Computed values

| Formula | Symmetry | Method | Average DOS within approximately ±0.4 eV of the Fermi level [states/eV per atom] |
|---|---|---|---|
| WVNbS8 | Cm | rev-vdW-DF2 | 0.315 |